Relaxed structures from a DFT study of Mn on Ga's site next to S on N's site in GaN (P63mc)

They can include metastable forms and reference structures, such as a clean host or a free molecule. Learned potentials proposed many of the starting structures, and made any amorphous part.

A periodic cell (Ga149MnN149S, net moment 5 μB), relaxed in HSE06:
300
Lattice="15.9242 0 0 -7.9621 13.7908 0 0 0 15.534" pbc="T T T"
Ga 6.417 1.844 0.004
Ga 9.547 1.841 0.001
Ga 1.585 4.618 -0.001
Ga 4.804 4.639 0.002
Ga 7.97 4.601 0.001
Ga 9.555 7.345 0.001
Ga -3.19 7.36 0.001
Ga 3.187 7.366 0
Ga 6.373 7.353 0.001
Ga -4.759 10.069 0.004
Ga -1.59 10.113 -0.001
Ga 4.768 10.105 0.001
Ga 7.938 10.068 0.002
Ga -3.184 12.87 0.009
Ga 0.001 12.869 -0.001
Ga 6.347 12.866 -0.001
Mn -0.316 2.02 0.129
Ga 3.404 1.97 0.095
Ga -6.374 12.615 0.095
N 6.378 1.84 1.957
N 9.553 1.84 1.954
N 12.734 1.834 1.953
N 3.217 1.853 2.001
N -1.591 4.603 1.953
N 1.597 4.6 1.959
N 4.783 4.602 1.957
N 7.965 4.597 1.954
N 11.148 4.596 1.951
N -3.187 7.355 1.954
N 0 7.357 1.95
N 3.189 7.357 1.955
N 6.373 7.353 1.954
N 9.555 7.351 1.954
N -4.774 10.105 1.957
N -1.593 10.112 1.953
N 1.592 10.113 1.953
N 4.777 10.108 1.955
N 7.96 10.104 1.957
N -6.366 12.835 2.001
N -3.186 12.872 1.962
N 0 12.872 1.953
N 3.183 12.87 1.95
N 6.368 12.865 1.959
N -0.009 1.844 2.127
Ga 1.59 0.921 2.597
Ga 4.8 0.913 2.62
Ga 7.969 0.917 2.594
Ga 11.145 0.918 2.589
Ga 14.322 0.911 2.627
Ga 0.002 3.69 2.627
Ga 3.186 3.701 2.617
Ga 6.375 3.68 2.592
Ga 9.558 3.677 2.589
Ga 12.744 3.674 2.583
Ga -1.592 6.437 2.589
Ga 1.593 6.44 2.587
Ga 4.779 6.441 2.593
Ga 7.964 6.434 2.591
Ga 11.149 6.432 2.589
Ga -3.18 9.188 2.594
Ga 0.001 9.193 2.587
Ga 3.183 9.194 2.591
Ga 6.365 9.189 2.594
Ga 9.554 9.187 2.592
Ga -4.76 11.935 2.62
Ga -1.587 11.948 2.59
Ga 4.773 11.948 2.587
Ga 7.942 11.938 2.617
Ga 1.593 11.951 2.587
N 7.964 0.917 4.545
N 11.142 0.917 4.542
N 6.372 3.678 4.544
N 9.555 3.677 4.542
N 12.739 3.677 4.54
N -1.593 6.44 4.542
N 1.594 6.442 4.541
N 4.778 6.438 4.544
N 7.962 6.435 4.543
N 11.147 6.435 4.542
N -3.183 9.193 4.545
N 0 9.195 4.541
N 3.183 9.194 4.543
N 6.368 9.191 4.544
N 9.555 9.191 4.544
N -1.589 11.95 4.542
N 4.772 11.946 4.541
N 1.591 11.951 4.541
N 1.609 0.909 4.558
N 4.788 0.916 4.562
N 14.315 0.908 4.578
N 0.001 3.697 4.578
N 3.187 3.683 4.561
N -4.77 11.944 4.562
N 7.958 11.946 4.561
Ga 0.001 1.838 5.16
Ga 3.189 1.838 5.185
Ga 6.379 1.842 5.184
Ga 9.555 1.839 5.178
Ga 12.73 1.84 5.183
Ga -1.599 4.603 5.183
Ga 1.594 4.609 5.189
Ga 4.784 4.601 5.182
Ga 7.965 4.597 5.179
Ga 11.148 4.596 5.175
Ga -3.185 7.354 5.178
Ga 0 7.357 5.177
Ga 3.185 7.358 5.178
Ga 6.371 7.354 5.18
Ga 9.555 7.352 5.179
Ga -4.776 10.103 5.184
Ga -1.59 10.112 5.179
Ga 1.592 10.113 5.178
Ga 4.775 10.111 5.178
Ga 7.961 10.105 5.182
Ga -6.367 12.867 5.185
Ga -3.176 12.866 5.187
Ga 0.002 12.87 5.179
Ga 3.183 12.87 5.177
Ga 6.359 12.863 5.189
N -0.001 1.839 7.125
N 3.189 1.84 7.138
N 6.375 1.841 7.133
N 9.553 1.839 7.13
N 12.73 1.842 7.132
N -1.6 4.603 7.132
N 1.596 4.606 7.134
N 4.784 4.601 7.131
N 7.963 4.597 7.131
N 11.144 4.598 7.127
N -3.187 7.356 7.13
N 0 7.357 7.129
N 3.186 7.357 7.131
N 6.371 7.354 7.132
N 9.554 7.353 7.131
N -4.777 10.106 7.133
N -1.592 10.113 7.132
N 1.591 10.113 7.131
N 4.776 10.111 7.131
N 7.962 10.104 7.131
N -6.369 12.866 7.139
N -3.18 12.868 7.133
N 0 12.871 7.132
N 3.182 12.87 7.129
N 6.363 12.863 7.134
Ga 14.324 0.918 7.747
Ga -0.003 3.684 7.747
Ga 1.589 0.921 7.757
Ga 4.786 0.917 7.758
Ga 7.965 0.918 7.768
Ga 11.143 0.918 7.765
Ga 3.188 3.687 7.755
Ga 6.373 3.679 7.768
Ga 9.555 3.678 7.765
Ga 12.735 3.68 7.764
Ga -1.593 6.439 7.765
Ga 1.592 6.442 7.768
Ga 4.778 6.438 7.767
Ga 7.963 6.435 7.767
Ga 11.147 6.434 7.765
Ga -3.183 9.191 7.768
Ga 0 9.194 7.767
Ga 3.184 9.194 7.767
Ga 6.367 9.191 7.767
Ga 9.554 9.189 7.768
Ga -4.771 11.945 7.758
Ga -1.589 11.949 7.771
Ga 4.771 11.948 7.768
Ga 7.955 11.943 7.755
Ga 1.592 11.951 7.767
N 1.59 0.92 9.723
N 4.79 0.914 9.707
N 7.963 0.918 9.72
N 11.139 0.916 9.715
N 14.315 0.913 9.696
N -0.003 3.694 9.696
N 3.19 3.693 9.702
N 6.371 3.678 9.72
N 9.553 3.678 9.717
N 12.734 3.68 9.712
N -1.594 6.443 9.715
N 1.592 6.442 9.718
N 4.777 6.439 9.719
N 7.962 6.435 9.719
N 11.146 6.436 9.717
N -3.184 9.193 9.72
N -0.001 9.195 9.72
N 3.183 9.195 9.718
N 6.366 9.192 9.719
N 9.554 9.192 9.72
N -4.766 11.943 9.707
N 4.771 11.949 9.718
N 7.951 11.939 9.702
N -1.592 11.951 9.723
N 1.59 11.951 9.72
Ga 12.729 1.841 10.344
Ga -0.034 1.858 10.301
Ga 3.21 1.856 10.299
Ga -1.6 4.604 10.344
Ga 1.593 4.602 10.343
Ga -6.373 12.841 10.299
Ga 6.365 12.868 10.343
Ga 6.375 1.84 10.353
Ga 9.554 1.84 10.353
Ga 4.781 4.603 10.353
Ga 7.964 4.597 10.355
Ga 11.146 4.597 10.354
Ga -3.186 7.355 10.353
Ga -0.001 7.357 10.356
Ga 3.184 7.357 10.355
Ga 6.37 7.354 10.353
Ga 9.555 7.353 10.355
Ga -4.776 10.107 10.353
Ga -1.592 10.112 10.357
Ga 1.592 10.113 10.356
Ga 4.774 10.112 10.355
Ga 7.958 10.106 10.353
Ga -3.184 12.87 10.353
Ga 0.001 12.871 10.357
Ga 3.183 12.871 10.356
N -0.04 1.861 12.247
N 6.371 1.841 12.307
N 9.55 1.841 12.304
N 12.723 1.845 12.288
N 3.212 1.859 12.251
N -1.606 4.607 12.288
N 1.602 4.6 12.291
N 4.783 4.601 12.306
N 7.963 4.598 12.308
N 11.143 4.599 12.306
N -3.189 7.358 12.304
N 0 7.356 12.308
N 3.186 7.357 12.306
N 6.372 7.353 12.305
N 9.554 7.353 12.308
N -4.779 10.11 12.307
N -1.594 10.115 12.309
N 1.591 10.114 12.308
N 4.776 10.111 12.306
N 7.961 10.106 12.306
N -6.373 12.837 12.251
N -3.192 12.875 12.313
N -0.003 12.871 12.309
N 3.184 12.87 12.308
N 6.371 12.861 12.291
Ga 1.583 0.925 12.632
Ga 4.78 0.925 12.938
Ga 7.964 0.919 12.941
Ga 11.142 0.921 12.941
Ga 14.307 0.912 12.935
Ga -0.006 3.702 12.935
Ga 3.187 3.687 12.934
Ga 6.372 3.68 12.943
Ga 9.555 3.677 12.943
Ga 12.739 3.677 12.938
Ga -1.596 6.438 12.941
Ga 1.593 6.436 12.946
Ga 4.778 6.441 12.94
Ga 7.962 6.435 12.942
Ga 11.147 6.435 12.943
Ga -3.184 9.191 12.941
Ga 0 9.194 12.945
Ga 3.183 9.194 12.944
Ga 6.365 9.19 12.94
Ga 9.553 9.189 12.943
Ga -4.781 11.947 12.938
Ga 7.955 11.945 12.934
Ga -1.594 11.953 12.947
Ga 1.592 11.951 12.945
Ga 4.777 11.95 12.946
N 14.182 0.845 14.841
N -0.01 3.844 14.841
S 1.58 0.926 14.881
N 4.832 0.924 14.899
N 7.972 0.914 14.893
N 11.104 0.913 14.891
N 3.217 3.727 14.895
N 6.377 3.683 14.9
N 9.553 3.678 14.897
N 12.734 3.68 14.894
N 7.962 6.435 14.897
N 11.145 6.436 14.897
N -1.608 6.475 14.891
N 1.607 6.462 14.897
N 4.784 6.455 14.893
N -3.176 9.187 14.893
N 0 9.2 14.897
N 3.18 9.196 14.896
N 6.356 9.177 14.893
N 9.553 9.184 14.9
N -4.754 11.902 14.899
N 1.587 11.948 14.897
N 4.761 11.926 14.897
N 7.935 11.899 14.895
N -1.596 11.954 14.9
Ga 12.692 1.825 15.523
Ga -1.605 4.644 15.523
Ga 11.147 4.596 15.531
Ga 0.001 7.36 15.527
Ga 1.591 10.113 15.532
Ga 3.181 12.867 15.527

A periodic cell (Ga149MnN149S, charge +2, net moment 3 μB), relaxed in DD-r2SCAN (18.4% exact exchange):
300
Lattice="15.8551 0 0 -7.9275 13.7309 0 0 0 15.4707" pbc="T T T"
Ga 3.174 1.838 0.002
Ga 12.679 1.838 0.002
Ga -1.621 4.63 0.012
Ga 1.619 4.63 0.012
Ga 4.762 4.577 0
Ga 11.092 4.578 0
Ga -0.001 7.344 0
Ga 7.927 10.04 0
Ga -6.345 12.761 -0.001
Ga -3.171 12.809 -0.001
Ga 3.17 12.809 -0.001
Ga 6.344 12.762 -0.001
S -0.001 1.865 1.717
N 3.216 1.832 1.941
N 6.355 1.835 1.937
N 9.499 1.835 1.937
N 12.638 1.832 1.941
N -1.616 4.636 1.949
N 1.615 4.635 1.949
N 4.755 4.576 1.944
N 7.927 4.576 1.941
N 11.099 4.576 1.944
N -3.188 7.339 1.939
N -0.001 7.335 1.947
N 3.186 7.339 1.939
N 6.344 7.318 1.941
N 9.51 7.318 1.941
N -4.757 10.052 1.938
N -1.588 10.072 1.942
N 1.587 10.072 1.942
N 4.755 10.052 1.938
N 7.927 10.062 1.945
N -6.321 12.766 1.943
N -3.17 12.813 1.945
N -0.001 12.817 1.941
N 3.169 12.813 1.945
N 6.32 12.766 1.943
Ga 1.807 0.781 2.647
Ga 14.046 0.781 2.647
Ga 4.808 0.909 2.583
Ga 7.927 0.914 2.579
Ga 11.046 0.909 2.583
Ga 3.182 3.671 2.595
Ga 6.346 3.664 2.579
Ga 9.507 3.664 2.579
Ga 12.672 3.671 2.596
Ga 4.762 6.41 2.58
Ga 7.927 6.404 2.578
Ga 11.092 6.41 2.58
Ga -1.61 6.471 2.59
Ga 1.609 6.471 2.59
Ga 6.342 9.142 2.579
Ga 9.512 9.142 2.579
Ga -3.171 9.159 2.581
Ga -0.001 9.17 2.58
Ga 3.17 9.159 2.581
Ga -4.726 11.855 2.585
Ga -1.579 11.898 2.579
Ga 1.578 11.898 2.579
Ga 4.725 11.855 2.585
Ga 7.927 11.877 2.595
Ga -0.001 3.944 2.66
N 1.595 0.909 4.533
N 4.757 0.916 4.524
N 7.927 0.916 4.521
N 11.097 0.916 4.524
N 14.259 0.909 4.533
N -0.001 3.684 4.543
N 3.167 3.662 4.531
N 6.341 3.661 4.521
N 9.513 3.661 4.521
N 12.687 3.662 4.531
N -1.587 6.416 4.529
N 1.586 6.416 4.529
N 4.755 6.408 4.522
N 7.927 6.406 4.521
N 11.099 6.408 4.522
N -3.171 9.157 4.523
N -0.001 9.159 4.522
N 3.17 9.157 4.523
N 6.34 9.152 4.521
N 9.513 9.152 4.522
N -4.756 11.899 4.526
N -1.586 11.902 4.521
N 1.584 11.902 4.521
N 4.755 11.899 4.526
N 7.927 11.9 4.531
Ga -0.001 1.835 5.151
Ga 3.189 1.84 5.182
Ga 6.347 1.833 5.162
Ga 9.507 1.833 5.162
Ga 12.665 1.84 5.182
Ga -1.605 4.596 5.186
Ga 1.604 4.596 5.186
Ga 4.764 4.582 5.161
Ga 7.927 4.578 5.158
Ga 11.089 4.582 5.161
Ga -3.179 7.331 5.164
Ga -0.001 7.335 5.165
Ga 3.178 7.331 5.164
Ga 6.343 7.321 5.158
Ga 9.51 7.321 5.158
Ga -4.757 10.063 5.162
Ga -1.586 10.073 5.16
Ga 1.585 10.073 5.16
Ga 4.756 10.063 5.162
Ga 7.927 10.057 5.16
Ga -6.341 12.794 5.182
Ga -3.167 12.813 5.162
Ga -0.001 12.816 5.159
Ga 3.165 12.814 5.162
Ga 6.339 12.794 5.182
N -0.001 1.834 7.094
N 3.169 1.831 7.115
N 6.341 1.831 7.103
N 9.513 1.831 7.103
N 12.685 1.831 7.115
N -1.587 4.58 7.119
N 1.585 4.58 7.119
N 4.757 4.577 7.102
N 7.927 4.576 7.1
N 11.097 4.577 7.102
N -3.174 7.325 7.104
N -0.001 7.327 7.104
N 3.173 7.325 7.104
N 6.342 7.322 7.1
N 9.512 7.322 7.1
N -4.759 10.069 7.102
N -1.587 10.071 7.101
N 1.586 10.071 7.101
N 4.757 10.069 7.102
N 7.927 10.066 7.1
N -6.343 12.817 7.115
N -3.172 12.816 7.102
N -0.001 12.817 7.101
N 3.17 12.816 7.102
N 6.342 12.817 7.115
Ga 1.583 0.917 7.745
Ga 4.762 0.912 7.739
Ga 7.927 0.915 7.736
Ga 11.091 0.912 7.739
Ga 14.271 0.917 7.745
Ga -0.001 3.664 7.744
Ga 3.178 3.666 7.741
Ga 6.344 3.662 7.737
Ga 9.51 3.662 7.737
Ga 12.675 3.666 7.741
Ga -1.587 6.42 7.739
Ga 1.586 6.42 7.739
Ga 4.758 6.409 7.737
Ga 7.927 6.406 7.735
Ga 11.096 6.409 7.737
Ga 6.341 9.15 7.735
Ga 9.513 9.15 7.735
Ga -3.171 9.157 7.736
Ga -0.001 9.16 7.736
Ga 3.17 9.157 7.736
Ga -4.75 11.896 7.737
Ga -1.584 11.9 7.735
Ga 1.583 11.9 7.735
Ga 4.749 11.896 7.737
Ga 7.927 11.889 7.737
N 1.578 0.918 9.703
N 4.757 0.914 9.681
N 7.927 0.915 9.68
N 11.097 0.914 9.681
N 14.276 0.918 9.703
N -0.001 3.661 9.702
N 3.174 3.663 9.683
N 6.341 3.661 9.681
N 9.512 3.661 9.681
N 12.68 3.663 9.682
N -1.586 6.416 9.68
N 1.585 6.416 9.68
N 4.756 6.407 9.68
N 7.927 6.405 9.678
N 11.098 6.407 9.68
N -3.171 9.156 9.679
N -0.001 9.158 9.679
N 3.17 9.156 9.679
N 6.341 9.15 9.678
N 9.513 9.15 9.678
N -4.754 11.898 9.678
N -1.586 11.901 9.679
N 1.585 11.901 9.679
N 4.753 11.898 9.678
N 7.927 11.891 9.677
Ga -0.001 1.837 10.322
Ga 3.182 1.835 10.303
Ga 6.345 1.831 10.311
Ga 9.509 1.831 10.312
Ga 12.672 1.835 10.303
Ga -1.6 4.592 10.297
Ga 1.598 4.592 10.298
Ga 4.762 4.58 10.314
Ga 7.927 4.577 10.312
Ga 11.091 4.58 10.314
Ga -3.176 7.328 10.31
Ga -0.001 7.332 10.311
Ga 3.175 7.328 10.31
Ga 6.343 7.32 10.311
Ga 9.511 7.32 10.311
Ga -4.757 10.064 10.309
Ga -1.586 10.072 10.311
Ga 1.585 10.072 10.311
Ga 4.756 10.064 10.309
Ga 7.927 10.057 10.311
Ga -6.342 12.797 10.297
Ga -3.169 12.813 10.311
Ga -0.001 12.815 10.311
Ga 3.167 12.813 10.311
Ga 6.34 12.797 10.297
N -1.604 4.598 12.247
N 1.603 4.598 12.247
N -6.344 12.789 12.243
N 6.342 12.789 12.243
N 3.178 1.834 12.255
N 6.342 1.83 12.258
N 9.512 1.83 12.258
N 12.676 1.834 12.255
N 4.755 4.574 12.261
N 7.927 4.573 12.257
N 11.099 4.574 12.261
N -3.178 7.328 12.255
N -0.001 7.329 12.258
N 3.176 7.328 12.255
N 6.342 7.317 12.256
N 9.512 7.317 12.256
N -4.759 10.063 12.254
N -1.587 10.072 12.256
N 1.586 10.072 12.256
N 4.758 10.063 12.254
N 7.927 10.057 12.256
N -3.174 12.814 12.257
N -0.001 12.816 12.256
N 3.172 12.814 12.257
N 0 1.844 12.361
Ga 1.631 0.871 12.822
Ga 14.224 0.871 12.822
Ga -0.001 3.749 12.814
Ga 4.767 0.91 12.885
Ga 7.927 0.913 12.886
Ga 11.087 0.91 12.885
Ga 3.176 3.666 12.887
Ga 6.344 3.661 12.889
Ga 9.51 3.661 12.889
Ga 12.678 3.667 12.887
Ga -1.593 6.433 12.885
Ga 1.592 6.433 12.885
Ga 4.758 6.408 12.889
Ga 7.927 6.403 12.889
Ga 11.096 6.408 12.889
Ga 6.34 9.144 12.888
Ga 9.513 9.144 12.888
Ga -3.171 9.157 12.885
Ga -0.001 9.163 12.888
Ga 3.17 9.157 12.885
Ga -4.748 11.884 12.884
Ga -1.584 11.9 12.888
Ga 1.583 11.9 12.888
Ga 4.746 11.884 12.884
Ga 7.927 11.877 12.885
N 1.561 0.861 14.796
N 4.738 0.913 14.834
N 7.927 0.915 14.832
N 11.116 0.913 14.834
N 14.294 0.863 14.796
N -0.001 3.745 14.798
N 3.153 3.658 14.841
N 6.337 3.658 14.835
N 9.516 3.658 14.835
N 12.7 3.658 14.841
N -1.588 6.43 14.832
N 1.587 6.43 14.832
N 4.752 6.402 14.835
N 7.927 6.401 14.834
N 11.102 6.402 14.835
N 6.339 9.144 14.834
N 9.515 9.144 14.834
N -3.17 9.159 14.83
N -0.001 9.165 14.834
N 3.169 9.159 14.83
N -4.755 11.892 14.832
N -1.587 11.905 14.834
N 1.586 11.905 14.834
N 4.754 11.892 14.832
N 7.927 11.876 14.835
Mn 0 1.904 14.958
Ga 6.343 1.831 15.465
Ga 9.511 1.831 15.465
Ga 7.927 4.574 15.468
Ga -3.183 7.338 15.467
Ga 3.181 7.338 15.466
Ga 6.343 7.313 15.468
Ga 9.511 7.313 15.468
Ga -4.757 10.056 15.465
Ga -1.587 10.075 15.467
Ga 1.586 10.075 15.467
Ga 4.755 10.057 15.465
Ga -0.001 12.816 15.468

A periodic cell (Ga149MnN149S, charge +1, net moment 4 μB), relaxed in DD-r2SCAN (18.4% exact exchange):
300
Lattice="15.8551 0 0 -7.9275 13.7309 0 0 0 15.4707" pbc="T T T"
Ga 3.186 1.812 0.001
Ga -1.624 4.624 -0.001
Ga 1.576 4.6 0.001
Ga 4.746 4.571 -0.001
Ga -6.321 12.759 -0.001
S 0.028 1.847 1.865
N 3.228 1.824 1.947
N 6.361 1.835 1.938
N 9.499 1.837 1.937
N 12.64 1.834 1.939
N -1.617 4.634 1.949
N 1.607 4.63 1.947
N 4.751 4.574 1.944
N 7.923 4.578 1.942
N 11.094 4.578 1.944
N -3.19 7.338 1.94
N -0.002 7.334 1.946
N 3.184 7.339 1.938
N 6.341 7.319 1.942
N 9.506 7.32 1.942
N -4.754 10.047 1.94
N -1.586 10.07 1.942
N 1.588 10.072 1.942
N 4.755 10.055 1.937
N 7.926 10.066 1.944
N -6.309 12.761 1.949
N -3.163 12.809 1.946
N 0.003 12.817 1.942
N 3.17 12.815 1.943
N 6.322 12.776 1.939
Ga 4.813 0.907 2.584
Ga 7.932 0.914 2.578
Ga 11.055 0.915 2.577
Ga 3.174 3.664 2.589
Ga 6.343 3.664 2.577
Ga 9.506 3.665 2.577
Ga 12.673 3.669 2.588
Ga 4.758 6.408 2.577
Ga 7.924 6.406 2.578
Ga 11.09 6.41 2.578
Ga -1.611 6.462 2.586
Ga 1.606 6.461 2.584
Ga 6.341 9.147 2.577
Ga 9.51 9.146 2.578
Ga -3.169 9.155 2.581
Ga 0.001 9.166 2.578
Ga 3.171 9.159 2.578
Ga -4.722 11.851 2.586
Ga -1.575 11.896 2.578
Ga 1.583 11.899 2.577
Ga 4.733 11.863 2.577
Ga 7.928 11.888 2.588
Ga 1.814 0.778 2.676
Ga 14.059 0.795 2.658
Ga -0.005 3.929 2.676
N 4.765 0.914 4.526
N 7.929 0.914 4.522
N 11.096 0.917 4.522
N 3.167 3.66 4.53
N 6.341 3.66 4.521
N 9.51 3.662 4.52
N 12.684 3.663 4.529
N -1.589 6.417 4.528
N 1.588 6.416 4.526
N 4.754 6.408 4.521
N 7.925 6.407 4.522
N 11.097 6.409 4.522
N -3.169 9.156 4.524
N 0.001 9.158 4.522
N 3.171 9.157 4.522
N 6.34 9.152 4.52
N 9.513 9.152 4.522
N -4.75 11.893 4.528
N -1.582 11.9 4.522
N 1.587 11.901 4.521
N 4.756 11.898 4.522
N 7.929 11.9 4.529
N 1.614 0.898 4.568
N 14.25 0.905 4.555
N -0.001 3.696 4.568
Ga 0.004 1.833 5.144
Ga 3.197 1.838 5.189
Ga 6.35 1.832 5.162
Ga 9.509 1.833 5.16
Ga 12.664 1.84 5.182
Ga -1.607 4.597 5.188
Ga 1.604 4.596 5.189
Ga 4.761 4.58 5.158
Ga 7.925 4.578 5.157
Ga 11.09 4.581 5.157
Ga -3.178 7.329 5.162
Ga 0 7.332 5.162
Ga 3.176 7.33 5.162
Ga 6.341 7.322 5.157
Ga 9.509 7.321 5.157
Ga -4.755 10.061 5.162
Ga -1.584 10.071 5.159
Ga 1.586 10.072 5.158
Ga 4.756 10.065 5.16
Ga 7.927 10.06 5.157
Ga -6.336 12.788 5.188
Ga -3.163 12.812 5.162
Ga 0.002 12.815 5.158
Ga 3.169 12.815 5.157
Ga 6.339 12.795 5.182
N 0.002 1.832 7.09
N 3.177 1.833 7.12
N 6.344 1.832 7.103
N 9.512 1.832 7.101
N 12.681 1.833 7.115
N -1.591 4.582 7.119
N 1.59 4.582 7.12
N 4.758 4.578 7.101
N 7.925 4.577 7.1
N 11.093 4.579 7.099
N -3.175 7.325 7.102
N 0 7.326 7.102
N 3.172 7.325 7.103
N 6.34 7.322 7.1
N 9.51 7.322 7.1
N -4.758 10.066 7.102
N -1.586 10.07 7.101
N 1.586 10.071 7.101
N 4.757 10.069 7.101
N 7.926 10.065 7.099
N -6.341 12.809 7.119
N -3.169 12.814 7.102
N 0.001 12.816 7.101
N 3.171 12.816 7.099
N 6.342 12.812 7.115
Ga 1.586 0.915 7.736
Ga 4.766 0.911 7.741
Ga 7.929 0.915 7.737
Ga 11.092 0.913 7.738
Ga 14.271 0.917 7.736
Ga -0.001 3.663 7.736
Ga 3.178 3.666 7.744
Ga 6.342 3.662 7.737
Ga 9.509 3.663 7.736
Ga 12.673 3.667 7.739
Ga -1.588 6.419 7.738
Ga 1.586 6.418 7.741
Ga 4.757 6.409 7.737
Ga 7.925 6.407 7.735
Ga 11.094 6.409 7.736
Ga -3.17 9.155 7.737
Ga 0.001 9.158 7.736
Ga 3.171 9.156 7.737
Ga 6.341 9.151 7.736
Ga 9.512 9.15 7.736
Ga -4.748 11.893 7.738
Ga -1.582 11.899 7.736
Ga 1.585 11.9 7.735
Ga 4.75 11.897 7.738
Ga 7.926 11.889 7.739
N 1.586 0.913 9.684
N 4.762 0.911 9.68
N 7.928 0.915 9.68
N 11.094 0.914 9.678
N 14.272 0.917 9.684
N -0.003 3.664 9.684
N 3.173 3.663 9.682
N 6.339 3.661 9.681
N 9.509 3.662 9.679
N 12.674 3.666 9.675
N -1.588 6.418 9.677
N 1.584 6.415 9.681
N 4.754 6.406 9.681
N 7.924 6.406 9.679
N 11.095 6.408 9.679
N -3.17 9.155 9.678
N 0 9.157 9.679
N 3.17 9.155 9.68
N 6.34 9.151 9.679
N 9.511 9.151 9.679
N -4.749 11.894 9.677
N -1.583 11.9 9.679
N 1.586 11.901 9.678
N 4.752 11.898 9.678
N 7.926 11.89 9.675
Ga 0.003 1.833 10.31
Ga 3.181 1.832 10.299
Ga 6.345 1.831 10.313
Ga 9.511 1.832 10.312
Ga 12.675 1.836 10.298
Ga -1.6 4.588 10.292
Ga 1.591 4.586 10.299
Ga 4.758 4.578 10.317
Ga 7.924 4.577 10.313
Ga 11.09 4.58 10.314
Ga -3.177 7.326 10.311
Ga -0.002 7.329 10.313
Ga 3.172 7.327 10.313
Ga 6.34 7.321 10.313
Ga 9.509 7.321 10.312
Ga -4.757 10.064 10.311
Ga -1.585 10.07 10.312
Ga 1.585 10.071 10.312
Ga 4.756 10.068 10.312
Ga 7.926 10.061 10.314
Ga -6.34 12.798 10.292
Ga -3.167 12.811 10.313
Ga 0.001 12.815 10.312
Ga 3.169 12.815 10.313
Ga 6.341 12.806 10.298
N 3.186 1.831 12.244
N 12.671 1.841 12.239
N -1.613 4.598 12.231
N 1.593 4.59 12.244
N -6.338 12.782 12.231
N 6.344 12.8 12.239
N 0.009 1.837 12.282
N 6.344 1.83 12.258
N 9.511 1.832 12.257
N 4.75 4.573 12.263
N 7.921 4.575 12.257
N 11.09 4.579 12.258
N -3.18 7.327 12.254
N -0.003 7.327 12.258
N 3.171 7.326 12.258
N 6.337 7.319 12.257
N 9.507 7.32 12.256
N -4.758 10.06 12.254
N -1.586 10.07 12.256
N 1.586 10.072 12.256
N 4.756 10.068 12.257
N 7.925 10.061 12.258
N -3.17 12.812 12.258
N 0.002 12.815 12.256
N 3.173 12.817 12.257
Ga 1.628 0.87 12.819
Ga 14.237 0.897 12.832
Ga -0.018 3.722 12.819
Ga 4.767 0.91 12.886
Ga 7.929 0.914 12.888
Ga 11.094 0.917 12.886
Ga 3.165 3.659 12.887
Ga 6.338 3.66 12.891
Ga 9.506 3.662 12.889
Ga 12.674 3.668 12.884
Ga -1.596 6.424 12.886
Ga 1.585 6.42 12.886
Ga 4.753 6.406 12.891
Ga 7.922 6.405 12.89
Ga 11.092 6.41 12.89
Ga 6.339 9.148 12.889
Ga 9.511 9.148 12.89
Ga -3.171 9.154 12.887
Ga 0 9.159 12.889
Ga 3.17 9.157 12.888
Ga -4.748 11.884 12.886
Ga -1.581 11.898 12.889
Ga 1.587 11.901 12.889
Ga 4.755 11.896 12.886
Ga 7.928 11.889 12.884
N 1.646 0.814 14.772
N 4.762 0.907 14.834
N 7.931 0.914 14.832
N 11.104 0.92 14.833
N 14.256 0.908 14.768
N 3.143 3.646 14.843
N 6.331 3.659 14.836
N 9.505 3.662 14.835
N 12.678 3.67 14.836
N -0.058 3.765 14.772
N -1.601 6.439 14.832
N 1.581 6.418 14.834
N 4.748 6.4 14.836
N 7.92 6.404 14.834
N 11.092 6.409 14.836
N 6.338 9.148 14.835
N 9.51 9.148 14.836
N -3.168 9.156 14.83
N 0.003 9.161 14.834
N 3.171 9.158 14.832
N -4.737 11.872 14.832
N -1.578 11.9 14.834
N 1.591 11.904 14.834
N 4.763 11.903 14.833
N 7.931 11.891 14.836
Mn 0.094 1.885 15.003
Ga 6.349 1.829 15.465
Ga 9.513 1.833 15.463
Ga 12.694 1.838 15.454
Ga 7.919 4.576 15.468
Ga 11.085 4.58 15.469
Ga -3.186 7.337 15.466
Ga -0.007 7.336 15.467
Ga 3.173 7.331 15.465
Ga 6.336 7.317 15.468
Ga 9.504 7.318 15.468
Ga -4.753 10.05 15.466
Ga -1.584 10.07 15.467
Ga 1.588 10.074 15.467
Ga 4.758 10.069 15.463
Ga 7.923 10.057 15.469
Ga -3.164 12.804 15.467
Ga 0.005 12.816 15.467
Ga 3.176 12.819 15.465
Ga 6.353 12.821 15.454
